Calculated properties

CoAl2Br8 (space group C2/m) by r²SCAN+U+rVV10 shifted to the HSE06 gap => lowest photon energy with direct absorption coefficient α$_{dir}$ ≥ 1 μm⁻¹ 3.75 eV, theoretical E$_{onset}$ − E$_g$ 0.04 eV, lowest photon energy with direct absorption coefficient α$_{dir}$ ≥ 10 μm⁻¹ 4.41 eV, optical absorption coefficient for vertical transitions at a wavelength of 589 nm 0.00 per μm, ideal solar cell efficiency for a 0.5 μm thick absorber with direct absorption only 0.4 %
Sr6Ga5 (space group Immm) by r2SCAN meta-GGA => 4s orbital population per Ga atom (occupied states) 1.7, occupied Ga 4s band centre relative to E$_F$ -5.73 eV, 4p orbital population per Ga atom (occupied states) 2.8, occupied Ga 4p band centre relative to E$_F$ -1.20 eV
Rh$_2$In$_2$Ga (space group Immm) by r2SCAN meta-GGA => ħω_p (intraband, unscreened) 6.06 eV, unscreened plasma energy (minimum over polarisation directions) 4.65 eV, energy of the lowest plasmon mode 13.80 eV, −ε$_1$/ε$_2$ at 633 nm 0.25, fraction of incident sunlight absorbed by an opaque specimen 41 %, visible transmittance T$_{vis}$ at a film thickness of 10 nm 43 %
Mg$_6$Zn$_2$In (space group Immm) by r2SCAN meta-GGA => partial DOS of Zn 3d states at E$_F$ per eV and Zn atom 0.006, partial DOS of In 5s states at E$_F$ per eV and In atom 0.062, partial DOS of In 5p states at E$_F$ per eV and In atom 0.42
Sr2Eu(BO3)2 (space group C2/m) by HSE06 hybrid DFT => theoretical minimum vertical gap between the valence and conduction bands 1.33 eV
trigonal NaMn(SCN)₃·3H₂O (space group P3̄) by HSE06 hybrid DFT => theoretical minimum vertical gap between the valence and conduction bands 4.38 eV
NiAu$_3$Zn (space group Cmcm) by r2SCAN meta-GGA => 3d orbital population per Ni atom (occupied states) 9.0, occupied Ni 3d band centre relative to E$_F$ -1.10 eV, 5d orbital population per Au atom (occupied states) 9.8, occupied Au 5d band centre relative to E$_F$ -4.78 eV, 3d orbital population per Zn atom (occupied states) 10, occupied Zn 3d band centre relative to E$_F$ -7.75 eV
NaAg2F4 (space group I41/amd) by r2SCAN meta-GGA => theoretical band gap 0.0 eV
CoMnFeS4 (space group P4122) by r2SCAN meta-GGA => magnetic moment per atom 0.7 Bohr magnetons per atom
MnGe$_2$Te$_2$F$_2$ (space group P$\bar{4}$m2) by r2SCAN meta-GGA => basal-plane hole effective mass 0.25 m₀
La2Ir3AuGa4 (space group P-4m2) by r2SCAN meta-GGA => worst-axis resistivity scaling figure of merit ρ$_0$ × λ 30.0 ×10⁻¹⁶ Ω m²
LaPaSe$_4$ (space group P4/mmm) by r²SCAN+rVV10 => Pa–Se nearest-neighbor distance 2.93 Å, La–Se nearest-neighbor distance 3.06 Å